interstitial H near the Al2O3/In-terminated InP(001) interface (9.1 Å into the InP from interface 1, the upper cation-terminated (001) face of InP against Al2O3, bonded to 1 P at charge +1, bonded to 1 In at charge -1) was studied in r²SCAN (remark: one site in one model; a metastable level in HSE06; its depth differs with its charge; the same calculation in HSE06 missed its lab check), where its thermodynamic charge transition level ε(0/-1) referenced to the InP valence band maximum equals 0.73 eV.